First-principles data

[DFT (r2SCAN)] CsLaO2 in P63/mmc: energy of formation = -2.8 eV/atom